BaSr2In6O12 in P-6; HSE06; calculated E_gap: 3.46 eV
Sr2MgTeO6 in C2/m, neutral O vacancy (VO); r2SCAN with the RPA's correction; V_O formation energy (RPA-corrected): 3.86 eV
InGaTe in P3m1; r2SCAN+rVV10; elongation of the crystal's equilibrium form: 1.1; flatness of the equilibrium crystal shape: 1; percentage area of the main crystallographic form in the equilibrium habit: 44 %; Wulff-shape surface energy Σγ_hkl A_hkl/ΣA_hkl: 0.436 J/m2; formation energy ΔE_f for a 5 nm crystallite: -0.090 eV/atom; sphericity of the equilibrium crystal shape: 0.94
Sr3Sn in Pm-3m; r2SCAN; formation energy per atom: -0.45 eV/atom
Ni6AlGe in Fm-3m; r2SCAN; magnetization M: 0.15 Bohr magnetons per atom
SrAu2S2 in I41/amd; r2SCAN (remark: with most of the surface rearranged); elongation of the crystal's equilibrium form: 1; flatness of the equilibrium crystal shape: 1.31; percentage area of the main crystallographic form in the equilibrium habit: 58 %; Wulff-shape surface energy Σγ_hkl A_hkl/ΣA_hkl: 0.48 J/m2; formation energy ΔE_f for a 5 nm crystallite: -0.954 eV/atom; sphericity of the equilibrium crystal shape: 0.90
scheelite SrWO4 in I41/a; r2SCAN+U, scaled to measurement; photoluminescence (PL) emission energy of divalent manganese from r2SCAN with a Hubbard U correction: 2.26 eV
MnSb3 in Im-3; r2SCAN; maximum atomic magnetic moment μ_max: 2.63 μ_B; J_s: 0.23 T
SmGaSb2 in C2221, (131) facet; r2SCAN+rVV10; surface formation energy: 0.84 J/m2
Sc3Ga5 in Pnma; r2SCAN+rVV10; calculated E_gap: 0.00 eV
CuV2O6 in P-1, (101) facet; r2SCAN+U; cation-site H2O adsorption energy: -0.80 eV; cation-site CO adsorption energy: -0.28 eV; adsorption energy difference (CO minus H2O) at a metal or metalloid cation site: 0.52 eV
Zn2TeS in Pna21, (320) surface; r2SCAN+rVV10; surface formation energy: 0.47 J/m2
Y3Rh5Ga2 in R-3m; r2SCAN; shear modulus μ: 55 GPa; E-modulus: 146 GPa
Cu7Ge in P21/m, (010) facet; r2SCAN; surface formation energy: 1.30 J/m2
Ag2CdGeTe3Se in Cm, C at an interstitial site (C_{i}); the study of a defect (r2SCAN+rVV10, against HSE06's band edges); defect formation energy at mid-gap under the most favorable growth conditions: 3.81 eV; energy to form the interstitial from its elemental reservoir at a mid-gap Fermi level: 3.81 eV
Nb6Ni16Si7 G phase; r2SCAN; mean energy for a set of vacant lattice sites: 1.68 eV
ilmenite-type ZnGeO3; r2SCAN+U, scaled to measurement; photoluminescence (PL) emission energy of divalent manganese from r2SCAN with a Hubbard U correction: 1.90 eV
Nd2SiP in Cmcm, (111) facet; the study of adsorption in HSE06 (starting from r2SCAN's structures); E_ads(O) from HSE06: -1.64 eV; E_ads(S) from HSE06: -2.24 eV; ΔΔE_ads(O − S) from HSE06 hybrid DFT: 0.603 eV
Ag3SbS3 in P21/c; HSE06; calculated E_gap: 2.14 eV [experiment: Ag3SbS3 (pyrargyrite, R3c): band gap = 1.8 eV]
MgGeAs2 in I-42d, (110) facet; PBEsol; VBM depth below vacuum: 5.23 eV
Mg15In8SnP8N32 in P1; r2SCANh; magnetization M: 0.00 Bohr magnetons per atom
LaNi4Cu in P-6m2, (11-20) facet; r2SCAN; surface formation energy: 1.79 J/m2
Hf4InN in P2/m; PBEsol; calculated E_gap: 0.00 eV
GaCrTeO6 in P42nm, neutral O vacancy (VO); r2SCAN; change in total supercell magnetisation on introducing a vacancy: 0.00 μ_B